Simulation summary

α-PbO2-type SnO2, stress-free by HSE06 on r2SCAN+rVV10 geometries (remark: the same calculation in r2SCAN+rVV10 missed its lab check; the α-PbO2-type cell's phonons weren't tested) => energy relative to the rutile phase 57.6 meV per formula unit
isolated neutral C–S diatomic system, lowest-energy spin-unrestricted solution found by scalar-relativistic r2SCAN (remark: the basis may hold a barely bound electron too tightly) => net number of unpaired spins (0.15 Å apart) 2
loss of one H atom from adsorbed WO(OH)Cl<sub>2</sub> to the W(110) surface, leaving WO<sub>2</sub>Cl<sub>2</sub>* and H* by RPBE//rev-vdW-DF2 => activation barrier from the adsorbed reactant 0.81 eV
gaseous InMe2(NSi2H6), name: (disilylamido)dimethylindium by ωB97X-D3(BJ) => Hirshfeld charge on the In atom 0.66 e, Hirshfeld charge on each methyl ligand -0.14 e, Hirshfeld charge on the disilylamido ligand -0.37 e
polar orthorhombic (Pca2_1) Hf<sub>0.5</sub>Zr<sub>0.5</sub>O<sub>2</sub>, Y on 6.25% of cation sites, Ce on 3.12% of cation sites, compensating O vacancies on 1.56% of O sites, σ = 0, single SQS configuration, Zr<sub>15</sub>Hf<sub>14</sub>Y<sub>2</sub>CeO<sub>63</sub> by r2SCAN+rVV10 => effective coordination number of Ce 6.4, mean bond length of Ce 2.269 Å, effective coordination number of O 3.4, mean bond length of O 2.145 Å
gas-phase reaction e + MnH<sub>2</sub> → MnH + H⁺ + 2e by r2SCAN-D4//ωB97X-D3(BJ) (remark: not checked against measurements; a ground state's spin is unsure) => thermochemical threshold energy at 0 K 16.53 eV
phosphosilicate glass with one P to eight Si (modelled as Si32P4O74), reaction P=O + NH3 → P(NH2)-OH of one molecule with one P=O bond, at one 1.45 Å bond picked for a low transition state and for a low product, with the attacked P bonded to 4 O, and the double bond's O to 1 P by transition-state theory on r2SCAN+rVV10 (remark: not checked against measurements; the glass is a bond-switching model; other bonds change too; includes the molecule's move from another atom, where it may react more easily; no tunnelling or back reaction) => log10 of the prefactor in s⁻¹ (including the zero-point term, 25 °C) 15.9, log10 of the rate constant in s⁻¹ (once the molecule is beside the bond, 400 °C) -0.4, log10 of the prefactor in s⁻¹ (including the zero-point term, 400 °C) 14.6, log10 of the rate constant in s⁻¹ (once the molecule is beside the bond, 900 °C) 5.6, log10 of the prefactor in s⁻¹ (including the zero-point term, 900 °C) 14.2
amorphous indium gallium zinc oxide with an atomic ratio of In:Ga:Zn = 5:1:6, In atom (bonded to 5 O; 3.74 Å from the defect) at an O vacancy (charge +2; the missing O was bonded to 1 In and 3 Zn; nearest metals Zn at 2.0 Å, In at 2.3 Å, Zn at 2.4 Å, Zn at 2.5 Å and In at 3.6 Å) by r2SCAN (remark: not checked against measurements; a learned potential made the glass; without the cell's charged background, about 0.2 eV higher per unit of positive charge; with the core hole its sign may differ) => initial-state In 1s binding-energy shift (relative to its element's mean in the defect-free film) 0.37 eV, initial-state In 1s binding-energy shift (relative to the same atom without the defect) 0.03 eV
a free-standing (100) film of 6 cation layers cut from monoclinic (P21/c) HfO2, with 1 × (O added as a peroxide) on each face per 27 Å² cell by HSE06 on r2SCAN+rVV10 geometries (remark: this method missed its lab check; the k-mesh can miss a band edge) => ionisation energy (from the bulk band edge, face with the higher vacuum level) 9.87 eV, ionisation energy (from the bulk band edge, face with the lower vacuum level) 8.91 eV
step in which adsorbed CH<sub>2</sub> and adsorbed O react to give adsorbed CH and adsorbed OH on Cu(111) by harmonic transition-state theory on optB88-vdW//rev-vdW-DF2 (remark: the same calculation in rev-vdW-DF2 missed its lab check on barriers) => log10 of the forward rate constant in s⁻¹ (200 °C, per site at unit coverages) 2.8, log10 of the forward rate constant in s⁻¹ (300 °C, per site at unit coverages) 4.5, log10 of the forward rate constant in s⁻¹ (400 °C, per site at unit coverages) 5.8, log10 of the backward rate constant in s⁻¹ (300 °C, per site at unit coverages) 3.7
Ir(MeCp) adsorbed on Ir(111) precovered with 5.0 O per nm², slab area 1.61 × 10⁻¹⁴ cm² per cell by rev-vdW-DF2 (remark: this method missed its lab check on clean surfaces; the clean surface's cell may differ in width) => change in adsorption energy from the clean surface (positive if weaker) 0.10 eV
uncovered W(110) compared with a SiOCH surrogate, methylated amorphous SiO<sub>2</sub> carrying 2.8 Si-bound CH<sub>3</sub> and 1.4 OH per nm², initial uptake of bis(ethylcyclopentadienyl)ruthenium after the inhibitor aniline (100 Pa; a layer with a one-molecule gap in each cell wherever it stays), partial pressure of the precursor: 10 Pa by transition-state theory on r2SCAN+rVV10 (no better than guessing on published processes) (remark: this method missed its lab check on sticking probabilities; first steps on ideal surfaces, not a film's selectivity; one patch of a glass that a learned potential made; the limits are for a further step that takes 1 s or no time; the slab may have a lower form; this approach missed its lab check on selectivity; uptake on SiOCH is rough; uptake on W(110) may be too high) => lower limit of log10 of the uptake rate on W(110) over that on SiOCH (150 °C) 18.8, upper limit of log10 of the uptake rate on W(110) over that on SiOCH (150 °C) 22.8
perovskite-structured BaZrO<sub>3</sub>, epitaxial (001) film, -3% in-plane biaxial strain, I4/mcm symmetry, axes a<sub>pc</sub> ≤ b<sub>pc</sub> by PBEsol on r2SCAN+rVV10 geometries (remark: not checked against measurements) => mean Born effective charge of O along a -2.97 e, mean Born effective charge of O along b -2.97 e, mean Born effective charge of O along c -2.88 e
gaseous SnEt, name: ethyltin by r2SCAN-D4//ωB97X-D3(BJ) (remark: not checked against measurements) => vertical ionization energy 6.82 eV, adiabatic ionization energy 6.79 eV, vertical electron affinity 1.05 eV, adiabatic electron affinity 1.10 eV, anion vertical detachment energy 1.11 eV
α-cristobalite SiO<sub>2</sub>(101) surface with a single-silanol density of 4.9 nm⁻², reaction O-SiH(NMe2)2* + H2O + H2O → O-SiH(NMe2)(OH)* + HNMe2 + H2O (co-reactant's ligand exchange; following O-H* + SiH(NMe2)3 → O-SiH(NMe2)2* + HNMe2; the grafted Si is bonded to one O of the surface), slab model with a 1.63 nm² lateral cell by rev-vdW-DF2//r2SCAN+rVV10 (remark: not checked against measurements) => co-adsorption energy of both molecules before reaction (negative if bound) -1.27 eV, reaction energy (from the separated reactants to the separated products) -0.08 eV, reaction energy (from the separated reactants to the separated products, at the best site found) -0.42 eV, reaction energy (from the separated reactants to the adsorbed products, before desorption) -1.01 eV, desorption energy of both gaseous products 0.93 eV
amorphous indium gallium zinc oxide with an atomic ratio of In:Ga:Zn = 1:4:1, Ga atom (neighbours O at 1.86, 1.88, 2.14, 2.14 and 2.33 Å; nearest metal Ga at 2.68 Å; 3.41 Å from the defect) at an O vacancy holding one H (charge 0; as H on metal; the missing O was bonded to 2 Ga; nearest metals Ga at 1.8 Å, Ga at 2.5 Å, Zn at 2.7 Å, Ga at 2.8 Å and Zn at 3.0 Å) by HSE06 on r2SCAN geometries (remark: not checked against measurements; a learned potential made the glass; this method's Ga and In couplings were 30 to 70% too small in two measured radicals; the isotropic part lacks core polarization; this form is never the stable one in HSE06) => isotropic ⁶⁹Ga hyperfine coupling 626 MHz, principal ⁶⁹Ga hyperfine value (smallest in size) 598 MHz, principal ⁶⁹Ga hyperfine value (middle in size) 603 MHz, principal ⁶⁹Ga hyperfine value (largest in size) 676 MHz
monoclinic ZrO2 [P21/c], vacancy of O, on the O site with 4 Zr neighbours at a mean 2.21 Å, net spin 1 μB at charge +1 and 0 μB at charge 0, in a metastable form at charge +1 by HISS (remark: such values missed their lab check) => emission width at 0 K (electron capture at charge +1) 0.51 eV
alpha-alumina, N<sub>O</sub>-C<sub>O</sub> pair, charge 0, spin 1/2, about C1 symmetry, nucleus: Al with 5 O at 1.86 to 2.02 Å and 1 C at 1.94 Å, 1.94 Å from the atom with the most spin by DD-PBE0 on HSE06 geometries (remark: the isotropic part lacks core polarization) => isotropic ²⁷Al hyperfine coupling a -30.5 MHz, axial ²⁷Al hyperfine coupling b (A∥ = a + 2b) 1.58 MHz
a-In-Ga-Zn-O with an In:Ga:Zn atomic ratio of 4:2:3 by HSE06 (remark: a learned potential made the glass) => share of the highest filled state on In 2 %, share of the highest filled state on Ga 1 %, share of the highest filled state on Zn 9 %, share of the highest filled state on O 88 %
one Ti atom on free-standing monolayer 1H-MoTe2 with O in place of one Te of the upper face, where it lands from below by r2SCAN+rVV10 => Bader charge of Ti 1.27 e, Hirshfeld moment of Ti 0.08 μB, net spin moment 2 μB, shortest Ti-Mo distance 2.52 Å, shortest Ti-Te distance 2.55 Å
combined attack of HF and H<sub>3</sub>O⁺ on a TiF<sub>3</sub>-OTi(OH)<sub>3</sub> cluster representing TiO<sub>2</sub> with Ti–O bond rupture in aqueous medium, microsolvated by 3 additional H2O, c(preassociated etchant) = 1 mol/L, entering ligand first adds to the metal center by ωB97M-V/SMD//B3LYP-D4 (remark: this method missed its lab check; the change with temperature is unreliable; the metal has fewer neighbors than in many solids, so may react far more easily than its film; the metal may hold too few waters; ωB97M-V's barriers on metals are below measured ones; forms with a further bridge, which can be much lower, were left out) => Gibbs energy barrier at 80 °C (largest rise from the reactants or any minimum reached first) 41.1 kJ/mol, log10 of the Eyring rate per bond in s⁻¹ (80 °C, 1 mol/L of preassociated etchant) 6.8
titanium at the coincidence-lattice interface between Cu(111) and the C-terminated (-1-1-1) face of cubic 3C-SiC, 1 solute per 0.72 nm², 13:9 surface unit cell match, twist angle 13.9°, SiC strain -1.4% and -1.4% by PBEsol (remark: the same calculation in r2SCAN missed its lab check; an idealized interface, with no sites tried inside the SiC) => Rice-Wang change in the work of separation per solute atom (negative if embrittling) (solute on the Cu fracture surface) 1.78 eV
otherwise clean Ge(001)-2×1, reaction BH2* → BH* + H* (decomposition of an adsorbed fragment; the group's H moves to a surface Ge atom that is two bonds from its site, and its B atom bonds to a surface Sn atom that is bonded to its site) at the two atoms of one dimer (Ge-BH2 and Sn-H), 2.56 nm² cell by transition-state theory on RPBE//r2SCAN+rVV10 (remark: r2SCAN+rVV10 missed its lab check on barriers; the surface rearranged as it relaxed) => log10 of the rate constant of crossing the barrier in s⁻¹ (300 °C) -1.4, log10 of the rate constant of crossing the barrier in s⁻¹ (400 °C) 0.8, log10 of the rate constant of crossing the barrier in s⁻¹ (500 °C) 2.5
single adsorbed N atom on Si-terminated PtSi(011), cell axes ordered b < a < c by rev-vdW-DF2 (remark: the surface itself rearranges) => shortest bond from adsorbate N to surface Si 1.70 Å